Simulation summary

When O-site Cl in anti-ThCr2Si2-type La2BiO2 (1 in 10) is calculated with LDA, the energy of substitution is 3.3 eV.
When the (100) surface of Fe3Pt4Ni2 (space group C2/m) (15.7 Å film) is calculated with PBEsol, the WF is 4.7 eV.